* aluminium sulphide [I4_1md, No. 109]: PBEsol0 calculated band gap 4.85 eV; vs experiment: Al2S3 (P61): band gap = 4.1 eV
* PbAuAsO4 [P-1, No. 2]: DD-RSH-CAM calculated band gap 4.23 eV